Calculated properties

Calculations on TlSnSbO6 (No. 102) with r2SCAN shifted to the HSE06 gap yield a long-wavelength index of refraction of 2.07, a high-frequency dielectric constant of 4.30, an index of refraction at 589 nm of 2.17, a static electronic birefringence of 0.055, a birefringence at 589 nm of 0.009 and an energy at which direct absorption first reaches 1 per micrometre of 2.51 eV. Calculations on SrIn2Se4 (Cccm) with r2SCAN+rVV10 yield a mean atoms-in-molecules (AIM) basin volume for Sr of 20.1 Å^3, a mean atoms-in-molecules (AIM) basin volume for In of 19.3 Å^3 and a mean atoms-in-molecules (AIM) basin volume for Se of 35.2 Å^3. With r2SCAN+rVV10, we obtain for C26H42N4 (No. 2) a me* (9° from [100]) of 4.2 m_0 and an electron effective mass at 4° from the b axis of 8.0 m_0. With r²SCAN, we obtain for AuSc3N2 (No. 194) an ε2^inter(3 eV) of 4.0 and an ε2^inter(5 eV) of 6.7. Calculations on NbRh2Au (No. 123) with r²SCAN yield an optical reflectivity R at 450 nm of 65 %, an optical reflectivity R at 550 nm of 65 %, an optical reflectivity R at 633 nm of 64 % and an optical reflectivity R at 650 nm of 64 %. With r²SCAN, we obtain for CsUIrO6 (No. 74) an average volume per atom of 17 Å³/atom. With r2SCAN+U, we obtain for perovskite KVF3 (Pm-3m) an elastic stiffness C11 of 170 GPa, an elastic stiffness C12 of 28.3 GPa and an elastic stiffness C44 of 23.9 GPa. Calculations on NiPd5Au6 (No. 71) with r²SCAN yield a number of 3d electrons per nickel atom in filled states of 8.7, a centre of gravity of the occupied Ni 3d states with respect to the Fermi energy of -1.72 eV, a number of 4d electrons per palladium atom in filled states of 9.4, a centre of gravity of the occupied Pd 4d states with respect to the Fermi energy of -2.11 eV, a number of 5d electrons per gold atom in filled states of 9.7 and a centre of gravity of the occupied Au 5d states with respect to the Fermi energy of -4.15 eV.